First-principles data

Sc<sub>5</sub>Au<sub>4</sub>In intermetallic [P4/mmm] by HSE06 hybrid DFT (remark: doubtful: it includes the strain energy of another functional's geometry) → heat of formation -0.79 eV/atom
Rb4Hg2O [C2/m] by MACE-MPA-0 (machine-learned potential) → heat of formation -0.56 eV/atom